Computed values

Within RPBE, interfacial Mn in the Ru(0001)/Ti-TiN(111) coincidence interface (Ti-terminated TiN) (areal solute density 1/1.01 nm⁻², commensurate 16:13 surface cells, θ = 13.9°, ε(TiN) = 0.3%, 0.3%) (remark: the same calculation in r2SCAN missed its lab check; an idealized interface, with no sites tried inside the TiN; the conductor would break within itself first) is found to have a ΔW<sub>sep</sub> per solute atom (Rice-Wang), solute on the Ru fracture surface, negative for embrittlement of -0.27 eV.
A substitutional silicon impurity at the barium site in tetragonal perovskite TiBaO<sub>3</sub> was studied in DFT-HSE06 (remark: the perfect host is probably unstable at 0 K), where its full width at half maximum of the emission band at 300 K for hole capture at charge +1 equals 0.81 eV.
An O atom (of a hydroxyl; neighbours Zn at 1.97 Å (which has 4 O), In at 2.13 Å (6 O); H at 0.986 Å; 0.99 Å from the defect) at interstitial H (charge +1; as a hydroxyl; nearest metals Zn at 2.6 Å, In at 2.6 Å, In at 2.8 Å, Zn at 2.8 Å and Ga at 3.0 Å) in amorphous In-Ga-Zn oxide (In:Ga:Zn = 1:1:2) was studied in LAK on r2SCAN geometries (remark: such values missed their lab check; a learned potential made the glass), where its nuclear quadrupole coupling constant C_Q of ¹⁷O equals 6.35 MHz and its electric field gradient asymmetry parameter equals 0.71.
vacancy-compensated Al-doped Pca2₁ HfO<sub>2</sub>, Al on 6.25% of cation sites and vacancies on 1.56% of O sites ((001)-oriented film, ε = -1% (biaxial), one Hf<sub>30</sub>Al<sub>2</sub>O<sub>63</sub> special quasirandom structure, monodomain, x1 along the long cell axis, x3 along P referenced to fluorite) was studied in DFT-r2SCAN (remark: not checked against measurements), where its stiffness matrix element C11 equals 359 GPa, its stiffness matrix element C22 equals 406 GPa, its stiffness matrix element C33 equals 422 GPa, its stiffness matrix element C23 equals 141 GPa, its stiffness matrix element C13 equals 102 GPa and its stiffness matrix element C12 equals 149 GPa.
Al(CH3CH(CH2)CH3)2(EtCp) adsorbed on Al/Ni-terminated NiAl(110) was studied in optB88-vdW//rev-vdW-DF2 (remark: the same calculation in rev-vdW-DF2 missed its lab check on binding energies; some starts fell apart, so it may be short-lived), where its adsorption free energy in the harmonic approximation at 200 °C and 10 Pa equals 0.06 eV, its adsorption free energy in the harmonic approximation at 300 °C and 10 Pa equals 0.37 eV and its adsorption free energy in the harmonic approximation at 400 °C and 10 Pa equals 0.68 eV.
an N vacancy near the interface of SiO2 on the polar faces of GaN (1.3 Å into the GaN from interface 1, the Ga face, (0001), of GaN against SiO2) was studied in HISS (remark: one site in one model; a metastable level in HSE06; the defect moves or rebonds away from this site; includes a wider rearrangement of the stack; its rebonding leaves an atom further out short of a bond; the same calculation in HSE06 missed its lab check), where its Fermi level position above the GaN VBM where the stable charge state changes between +3 and +2 equals 2.43 eV and its Fermi level position above the GaN VBM where the stable charge state changes between +2 and +1 equals 2.13 eV.
A substitutional tantalum impurity at the yttrium site in YAG (Al<sub>5</sub>Y<sub>3</sub>O<sub>12</sub>) was studied in DD-RSH-CAM (remark: the carriers may be the host's own; a charge may not be stable), where its minimum stable charge state equals -1 e.
Within r2SCAN+rVV10//rev-vdW-DF2, the reaction Ir(CH3C(O)CHC(CH2)O)(acac)* → Ir(acac)* + CH3C(O)CHC(CH2)O* on Al/Ir-terminated IrAl(110) (acac: acetylacetonate) (remark: the same calculation in rev-vdW-DF2 missed its lab check; the barrier may be far too high, as the path may not begin at the reactant's lowest pose; DFT didn't follow the whole path) is found to have an E<sub>a</sub> from the adsorbed reactant of 1.70 eV.
Within r2SCAN+rVV10//rev-vdW-DF2, CHCHCH* → C<sub>2</sub>H<sub>2</sub>* + CH* on Mo(110) (remark: the same calculation in rev-vdW-DF2 missed its lab check) is found to have an E<sub>a</sub> from the adsorbed reactant of 0.15 eV.
Within optB88-vdW//rev-vdW-DF2, the reaction hfac* + HCOOH* → Hhfac* + HCOO* on Rh(211) (Hhfac: hexafluoroacetylacetone (enol), hfac: hexafluoroacetylacetonate) (remark: not checked against measurements) is found to have a ΔE<sub>rxn</sub> (species adsorbed separately) of -0.71 eV.
Within rev-vdW-DF2, SiI2N(C(CH3)(NCH3))(CH3) adsorbed on Ru/Si-terminated CsCl-type RuSi(110) (remark: this method missed its lab check) is found to have a formation energy with respect to gaseous CH<sub>4</sub>, NH<sub>3</sub>, SiH<sub>4</sub>, HI and H<sub>2</sub> of 0.04 eV.
Within DFT-HSE06, a substitutional iridium impurity at the gallium site in GaInZnO<sub>4</sub> (R3m) (remark: spin-orbit coupling matters here, and is left out; less sure for a partly filled d or f shell; a charge may not be stable; the host's gap may be too narrow) is found to have a (0/-) CTL above the VBM of 3.00 eV and a (0/-) CTL below the CBM of 0.03 eV.
Within rev-vdW-DF2//r2SCAN+rVV10, the reaction Zr* + NH3(g) → Zr(NH3)* at the added Zr atom (originally bonded to 6 F) on β-ZrF<sub>4</sub>(100) carrying one extra ZrF<sub>4</sub> formula unit (1.54 nm² supercell) (remark: not checked against measurements) is found to have a ligand uptake energy (negative = exothermic) of -1.38 eV.
a layer of adsorbed NO on Si-terminated ZrSi<sub>2</sub>(021) (lattice parameters c < a < b) (supercell area of 0.92 nm²) was studied in rev-vdW-DF2 (remark: not checked against measurements; the surface itself rearranges), where its mean energy of adsorption per adsorbed species at 1.1 nm⁻² (more negative = stronger binding, zero = unbound) equals -2.88 eV, its mean energy of adsorption per adsorbed species at 8.7 nm⁻² (more negative = stronger binding, zero = unbound) equals -2.52 eV and its mean energy of adsorption per adsorbed species at 9.8 nm⁻² (more negative = stronger binding, zero = unbound) equals -2.42 eV.
A substitutional iron impurity at the titanium site in anatase TiO<sub>2</sub> (charge +1, spin 3/2, about D2d symmetry, nucleus: Fe with 6 O at 1.85 to 1.86 Å, part of the defect and with the most spin) was studied in PBEsol on HSE06 geometries (remark: a lower, rearranged state exists), where its integrated spin magnetization in the atom's Voronoi volume equals 2.280 electrons.
Within transition-state theory on rev-vdW-DF2//r2SCAN+rVV10, the reaction N-H* + MoCl5 → N-MoCl4* + HCl at a full inhibitor layer of 2,2,6,6-tetramethyl-3,5-heptanedione (enol) (bound by Hthd + NH2* → C11H19O2* + NH3; 1.7 per nm²) on a-Si<sub>3</sub>N<sub>4</sub> with 4.3 NH<sub>2</sub>/nm² and 4.3 NH/nm² (in-plane cell area 1.16 nm², pressure of the gas 10 Pa) (remark: not checked against measurements; a higher saddle may lie on the way; from a constrained structure, not a true saddle; its edge-sharing tetrahedra may be unusually reactive; one patch of a glass that a learned potential made; the by-product is still bonded; the slab has a lower form; with estimated vibrations) is found to have a log10 of the back-reaction rate constant in s⁻¹ at 400 °C of 11.2.